DFT results

Si dangling bond backed by C_2O in the interface region of SiO₂ on the 3C-SiC(001) substrate, 0.7 Å into the 3C-SiC from interface 1 by HSE06 (remark: one site in one model) -> net spin polarization N↑ − N↓ in charge state -1 0.00 μB, shortest bond distance from the Si atom, to a neighbouring O, charge state -1 1.737 angstrom, partial charge of the silicon atom from intrinsic atomic orbitals, charge state -1 0.59 e